DFT results

Ge2 S1 Se1 (space group P1, no. 1) by LDA -> electron band mass 0.20 m_0
Sr2HfSnO6 (space group I4/m), -1% uniaxial strain along [110] by vdW-DF (remark: doubtful: the cells may be in different spin or electronic states, so their differences needn't come from the stated change) -> electron band mass 0.49 m_0
HfZr2TiO8 (space group Pm), +2.4% uniaxial strain along [100] by PBEsol -> cell length a 6.498 angstrom, b lattice parameter 3.954 angstrom, cell parameter along the c axis 9.234 angstrom, ρ_calc 3.758 g cm⁻³, average nearest-neighbor distance ⟨d_NN⟩ 1.937 angstrom, minimum distance from Zr to its nearest neighbors 1.945 angstrom
C11b Hf2Cu by RPBE -> formation energy -0.15 eV atom⁻¹
Mo2S3Se (space group P3m1) by LAK (remark: doubtful) -> electron band mass 0.58 m_0
SnS, sheet by PBEsol -> E_vac − E_VBM 4.45 eV
In1 N1, uniaxial [0001] strain of -1% by AM05 -> strain energy per atom 0.882 meV atom⁻¹, uniaxial stress σ (positive in tension) -1.703 GPa
TiPdZn2 (space group Fm-3m) by AM05 -> electronic density of states near the Fermi level (within about 0.2 eV) 0.492 states/eV per atom, average band velocity magnitude at E_F 3.164 10⁵ m/s